MACE-MPA-0 (machine-learned potential) gives Li2Ga2SeTe3 in Fmm2 a volume of 27 Å³ per atom.